YCrSnO5 [P-1] was studied in PBE+U, where its magnetic moment equals 0.00 Bohr magnetons per atom.

Within LDA, Cs2LiLuCl6 [R-3m] (-1.2% strain applied along the [11-20] axis) is found to have an electron effective mass m* of 1.10 mₑ.

Within PBEsol, silver antimony diselenide (AgSbSe2) [P4/mmm] is found to have an electronic DOS in a window of about ±0.2 eV centered on the Fermi energy of 0.275 states/eV per atom and a Fermi velocity averaged over the Fermi surface of 4.438 10⁵ m/s.

Within PET-OMat-S (machine-learned potential), BaMnO2 [R-3m] is found to have a lowest zone-center optical phonon frequency (negative if imaginary) of 63.22 cm^-1.

Within PET-MAD-S 1.6 (machine-learned potential), InGaTe3 [Cm] (remark: doubtful: it relaxed to a cell whose proportions differ from the given one's by over 8%) is found to have an E_form of -0.32 eV atom⁻¹.

ordered Sr0.5Ca0.5TiO3 [I-42m] (-1.2% (001) biaxial strain) was studied in r2SCAN (remark: without LO-TO splitting), where its highest Γ-point phonon frequency equals 842 cm^-1.

Experiment gives YVO4 (I41/amd) at ambient pressure a band gap of 3.5 eV (host of activated phosphor). Within PBE, yttrium vanadate (YVO4) [Cmmm] (at 7.5 GPa) is found to have a theoretical band gap of 0.66 eV.

Within mBJ, CdZnGeO4 [Imma] (remark: doubtful) is found to have a hole eff. mass (directional harmonic avg.) of 3.323 mₑ.